We ran PET-OMat-S (machine-learned potential) on cadmium germanium phosphide in R3m (-3% (0001) biaxial strain) and found that its energy relative to the unstrained cell is 15.68 meV/atom and its mean in-plane stress, positive in tension is -3.522 GPa.